crystal  method  remark  result
loss of one H atom from adsorbed MoO(OH)Cl2 to the Mo(321) surface, leaving MoO2Cl2* and H*  harmonic transition-state theory on r2SCAN+rVV10//rev-vdW-DF2  the same calculation in rev-vdW-DF2 missed its lab check on barriers  log10 of the forward rate constant in s⁻¹ (200 °C) 5.4; log10 of the forward rate constant in s⁻¹ (300 °C) 6.7; log10 of the forward rate constant in s⁻¹ (400 °C) 7.6; log10 of the backward rate constant in s⁻¹ (300 °C, per site at unit coverages) -1.5
reaction Ru(C6H6)* + O* → Ru* + cyclo[CH(O)CHCHCHCHCH]* on Ru(10-11)  harmonic transition-state theory on r2SCAN+rVV10//rev-vdW-DF2  the same calculation in rev-vdW-DF2 missed its lab check on barriers; the saddle is only one stage's, and another may be higher; DFT didn't follow the whole path  log10 of the forward rate constant in s⁻¹ (200 °C, per site at unit coverages) -13.1; log10 of the forward rate constant in s⁻¹ (300 °C, per site at unit coverages) -8.4; log10 of the forward rate constant in s⁻¹ (400 °C, per site at unit coverages) -5.2; log10 of the backward rate constant in s⁻¹ (300 °C, per site at unit coverages) -0.5
dissociation of adsorbed HCO into adsorbed CH and O on Ni/Si-terminated NiSi(010) (b < a < c setting)  harmonic transition-state theory on r2SCAN+rVV10//rev-vdW-DF2  the same calculation in rev-vdW-DF2 missed its lab check on barriers  log10 of the forward rate constant in s⁻¹ (200 °C) 1.9; log10 of the forward rate constant in s⁻¹ (300 °C) 3.9; log10 of the forward rate constant in s⁻¹ (400 °C) 5.3; log10 of the backward rate constant in s⁻¹ (300 °C, per site at unit coverages) -6.9
scission of surface-bound CHCHO into surface-bound HCO and CH on Rh(111)  harmonic transition-state theory on optB88-vdW//rev-vdW-DF2  the same calculation in rev-vdW-DF2 missed its lab check on barriers  log10 of the forward rate constant in s⁻¹ (200 °C) 6.5; log10 of the forward rate constant in s⁻¹ (300 °C) 7.6; log10 of the forward rate constant in s⁻¹ (400 °C) 8.4; log10 of the backward rate constant in s⁻¹ (300 °C, per site at unit coverages) 4.7
reaction Ir(CH2CHCCH2)(Cp)* → Ir(Cp)* + CH2CHCCH2* on Ir(111)  harmonic transition-state theory on optB88-vdW//rev-vdW-DF2  the same calculation in rev-vdW-DF2 missed its lab check on barriers  log10 of the forward rate constant in s⁻¹ (200 °C) 11.6; log10 of the forward rate constant in s⁻¹ (300 °C) 11.8; log10 of the forward rate constant in s⁻¹ (400 °C) 12.0; log10 of the backward rate constant in s⁻¹ (300 °C, per site at unit coverages) 8.7
CH3C(CH3)CH3_ads → CH3C(CH2)CH3_ads + H_ads on aluminum-terminated RuAl(100)  harmonic transition-state theory on optB88-vdW//rev-vdW-DF2  the same calculation in rev-vdW-DF2 missed its lab check on barriers  log10 of the forward rate constant in s⁻¹ (200 °C) -0.4; log10 of the forward rate constant in s⁻¹ (300 °C) 2.1; log10 of the forward rate constant in s⁻¹ (400 °C) 3.8; log10 of the backward rate constant in s⁻¹ (300 °C, per site at unit coverages) 3.9
dissociation of SiCl* into Cl* and Si* on Si-terminated C54 TiSi2(111)  harmonic transition-state theory on rev-vdW-DF2  this method missed its lab check on barriers  log10 of the forward rate constant in s⁻¹ (200 °C) 8.3; log10 of the forward rate constant in s⁻¹ (300 °C) 9.1; log10 of the forward rate constant in s⁻¹ (400 °C) 9.7
reaction Ti(CH3CH(CH3)O)3(CH3C(CH3)O)* → Ti(CH3CH(CH3)O)3* + CH3C(CH3)O* on N/Ti-terminated TiN(100)  harmonic transition-state theory on RPBE//rev-vdW-DF2  -  log10 of the forward rate constant in s⁻¹ (200 °C) 5.7; log10 of the forward rate constant in s⁻¹ (300 °C) 7.6; log10 of the forward rate constant in s⁻¹ (400 °C) 8.9; log10 of the backward rate constant in s⁻¹ (300 °C, per site at unit coverages) 6.1
the reaction NH3* + I* → NH2* + HI* on Al-terminated Al3Ta(110)  harmonic transition-state theory on rev-vdW-DF2  this method missed its lab check on barriers; a lower minimum lies just before the saddle  log10 of the forward rate constant in s⁻¹ (200 °C, per site at unit coverages) -1.5; log10 of the forward rate constant in s⁻¹ (300 °C, per site at unit coverages) 0.8; log10 of the forward rate constant in s⁻¹ (400 °C, per site at unit coverages) 2.4
loss of one Cl atom from adsorbed SiCl4 to the Cu(111) surface, leaving SiCl3* and Cl*  harmonic transition-state theory on optB88-vdW//rev-vdW-DF2  the same calculation in rev-vdW-DF2 missed its lab check on barriers  log10 of the forward rate constant in s⁻¹ (200 °C) 4.1; log10 of the forward rate constant in s⁻¹ (300 °C) 5.7; log10 of the forward rate constant in s⁻¹ (400 °C) 6.8; log10 of the backward rate constant in s⁻¹ (300 °C, per site at unit coverages) -0.3; log10 of the reaction probability per collision from the gas (300 °C) -5.9